Within optB86b-vdW, B4Se3S3 [P-62c] is found to have a total magnetic moment per atom of 0.00 μB per atom.
CuFeSiS4 [I-4] was studied in DFT (r2SCAN), where its total magnetic moment per atom equals 0.00 μB per atom.
monoclinic bismuth tungsten oxide [C2/m, monoclinic] was studied in r2SCAN+rVV10, where its total magnetic moment per atom equals 0.00 μB per atom.
trigonal Cs5H4 [P-3m1, trigonal] was studied in r2SCAN+rVV10, where its total magnetic moment per atom equals 0.00 μB per atom.
Within r2SCAN+U, triclinic Cs16Li16Co7O27(BO3)(O2) [P1, triclinic] (remark: the magnetic order is undecided) is found to have a total magnetic moment per atom of 0.08 μB per atom.
Within DFT (PBEsol), scheelite-type zirconium orthogermanate is found to have a total magnetic moment per atom of 0.00 μB per atom.
Within r2SCAN+U, orthorhombic CuVO3 [Pnma, orthorhombic] is found to have a total magnetic moment per atom of 0.00 μB per atom.
CsBa4LaSi6 [Pmmn] was studied in r2SCAN+rVV10, where its total magnetic moment per atom equals 0.00 μB per atom.
TiO(SO4) [P4/n] was studied in r2SCAN+U, where its total magnetic moment per atom equals 0.00 μB per atom.
Within r2SCAN+rVV10, rhombohedral NaAgSc6I12 [R-3, rhombohedral] is found to have a total magnetic moment per atom of 0.00 μB per atom.
Within r2SCAN+rVV10, trigonal AlCr2N3 [P-3m1, trigonal] is found to have a total magnetic moment per atom of 0.00 μB per atom.
Within r2SCAN+rVV10, orthorhombic MgHg2S3 [Imm2, orthorhombic] is found to have a total magnetic moment per atom of 0.00 μB per atom.